bare Ru(0001) as against amorphous HfO2 with 6.7 × 10¹⁴ OH/cm², initial uptake of (cyclopentadienyl)tris(dimethylamido)hafnium after the inhibitor N,N-dimethylaniline (100 Pa; a full layer wherever it stays), p_precursor = 10 Pa
functional: transition-state theory on r2SCAN+rVV10 (no better than guessing on published processes)
remark: this method missed its lab check on sticking probabilities; first steps on ideal surfaces, not a film's selectivity; one patch of a glass that a learned potential made; this approach missed its lab check on selectivity; uptake on Ru(0001) may be too high
log10 of the ratio of the uptake rate on Ru(0001) to that on HfO2 at 150 °C: -16.5
log10 of the ratio of the uptake rate on Ru(0001) to that on HfO2 at 250 °C: -15.4
log10 of the ratio of the uptake rate on Ru(0001) to that on HfO2 at 350 °C: -14.7